Calculated properties

Q: What does r²SCAN+D3(BJ)-ATM give for ScVO4 [P2/c] (-2.4% uniaxial strain along [010])?
A: The total energy per atom referenced to zero strain is 2.679 meV/atom and the uniaxial stress σ (positive in tension) is -3.678 GPa.

Q: What does r²SCAN give for Hg2Zn2Se3Te [P-4m2, No. 115] (remark: doubtful: the gap is so narrow that the bands may be crossed or inverted)?
A: The calculated minimum direct energy gap is 0.112 eV.